DFT results

HfTaMo14 (space group Cmmm); r²SCAN; resistivity times mean free path along worst axis: 9.63 ×10⁻¹⁶ Ω m²
Ca2Ni2Ge2N (space group C2/m); r²SCAN; states at the Fermi level: 0.55 per eV per atom
Ac3MnGa2O9 (space group C2/m); r2SCAN+U; site moments (Mn): 3.32 μB
PbSe (space group P63/mmc); r2SCAN+rVV10; mean Bader charge (Pb): 0.93 e; mean Bader charge (Se): -0.93 e
NaLiPo (space group P4/nmm); r2SCAN+rVV10 shifted to the HSE06 gap; calculated onset above band gap: 0.06 eV; onset of direct absorption at 10 per μm: 3.14 eV; direct absorption at 589 nm: 1.6 per μm; efficiency of an ideal solar cell 0.5 μm thick by direct absorption: 21.3 %
Sr2ZnSi (space group P21/m); r²SCAN; mean Bader basin volume (Sr): 22.7 Å³; mean Bader basin volume (Zn): 32.4 Å³; mean Bader basin volume (Si): 40.3 Å³
Mg4NiPd3 (space group R-3m); r²SCAN; mean interband ε2 from 800 to 2500 nm: 14
In(NO3)3 (space group Cc); r²SCAN; electrons per atom (filled shells, O 2p): 4.4; band centre from the valence band top (filled shells, O 2p): -3.23 eV